Calculated properties

1. Fr2Tl3InCl6 in #38: optB88-vdW (remark: doubtful: it includes the strain energy of another functional's geometry) E_mix (ref. FrTl2Cl3 and FrIn2Cl3, both I4/mmm) 1.198 meV per atom